{"formula": "tetragonal Ga₂S₂Te", "sg": "I4₁md, no. 109", "case": "Se_Te center, 1 out of 6", "xc": "HSE06", "remark": "doubtful: it includes the strain energy of another functional's geometry", "energy of substitution [eV]": -0.35}
{"formula": "β-Sr2SiO4", "sg": "P21/c", "case": "Ga substituting for Si, 1 in 4", "xc": "PBEsol+D3", "remark": "doubtful: it includes the strain energy of another functional's geometry", "energy of substitution [eV]": 5.76}
{"formula": "monoclinic Pt₂RhCo₅V₄", "sg": "Cm, no. 8", "xc": "PBEsol", "remark": "doubtful: it relaxed to a cell whose proportions differ from the given one's by over 8%", "E_form [eV/atom]": -0.28}
{"formula": "orthorhombic Ni₅Pt₇Co₃Mn", "sg": "Imm2, no. 44", "xc": "optPBE-vdW", "remark": "doubtful: it includes the strain energy of another functional's geometry", "E_form [eV/atom]": -0.07}
{"formula": "monoclinic AgBS₂", "sg": "P2₁, no. 4", "xc": "HISS", "theoretical VBM–CBM gap [eV]": 2.49}
{"formula": "α-tantalum hemicarbide", "sg": "P3̄m1, no. 164", "case": "Ru_Ta center, 1 out of 18", "xc": "PBEsol", "energy of substitution [eV]": 1.61}
{"formula": "rhombohedral GeRhTe₃", "sg": "R3̄, no. 148", "xc": "rVV10", "remark": "doubtful: it relaxed to a cell whose proportions differ from the given one's by over 8%", "electronic DOS in a window of about ±0.2 eV centered on the Fermi energy [states/eV per atom]": 0.175, "Hill-averaged shear modulus GH [GPa]": 16.74, "polycrystalline Young's modulus (Hill) [GPa]": 43.81, "elastic tensor component C11 [GPa]": 103.5, "elastic tensor component C12 [GPa]": 35.02, "elastic tensor component C13 [GPa]": 26.86}
{"formula": "rhombohedral Ru₅Mo₂", "sg": "R3̄m, no. 166", "case": "(112̄0) facet, 6.7 Å thin film", "xc": "LDA", "remark": "doubtful: it includes the strain energy of another functional's geometry", "surface energy [J/m²]": 3.30}
{"formula": "hexagonal Ni₁₇Si", "sg": "P6̄m2, no. 187", "case": "widely separated impurity pair", "xc": "EV93", "electronic DOS in a window of about ±0.4 eV centered on the Fermi energy [states/eV per atom]": 1.446, "degree of spin polarisation around EF [%]": -64.19, "total magnetic moment per cell [μ_B]": 17.89, "largest local magnetic moment (spin contribution) [μ_B]": 0.668}
{"formula": "Cs2HfCl4Br2", "sg": "C2/m", "case": "(100) surface, 12.7 Å film", "xc": "HISS+SOC", "theoretical VBM–CBM gap [eV]": 5.56}
{"formula": "tetragonal strontium hafnate", "sg": "I4/mcm, no. 140", "case": "Sc_Sr center, 1 out of 6", "xc": "BEEF-vdW", "total magnetic moment per cell [μ_B]": 1.001, "largest local magnetic moment (spin contribution) [μ_B]": 0.750}
{"formula": "monoclinic Ti₂Hf₃S₄Se₆", "sg": "Cm, no. 8", "case": "isolated sheet, 2-layer slab", "xc": "HSE06+D3(BJ)", "valence band maximum below the vacuum level [eV]": 6.02}